First-principles data

Ni on Si's site in 3C-SiC (space group F-43m) (3C polytype, charge -1, spin 3/2, about Td symmetry, nucleus: Ni with 4 C at 1.98 Å, part of the defect and with the most spin) was studied in PBEsol on HSE06 geometries (remark: transition-metal guests' couplings missed their lab check; much of the isotropic part may be the PAW potential's error; the orbital term is left out, and may be large), where its ⁶¹Ni isotropic hyperfine coupling constant a_iso equals 18.8 MHz.
Within HSE06, Zn on Si's site next to interstitial Ni in diamond cubic Si (space group Fd-3m) (charge -1, spin 1/2, about Cs symmetry, nucleus: Ni with 5 Si at 2.30 to 2.34 Å and 1 Zn at 2.38 Å, part of the defect and with the most spin) (remark: transition-metal guests' couplings missed their lab check; much of the isotropic part may be the PAW potential's error; the orbital term is left out, and may be large) is found to have a ⁶¹Ni isotropic hyperfine coupling constant a_iso of 53.9 MHz.
Ni on the Y site in cubic Y2O3 (charge -2, spin 1/2, on the Y site with 6 O at a mean 2.28 Å, about C1 symmetry, nucleus: Ni with 3 O at 2.01 to 2.06 Å, part of the defect and with the most spin) was studied in PBEsol on HSE06 geometries (remark: transition-metal guests' couplings missed their lab check; much of the isotropic part may be the PAW potential's error; the orbital term is left out, and may be large), where its ⁶¹Ni isotropic hyperfine coupling constant a_iso equals 80.2 MHz.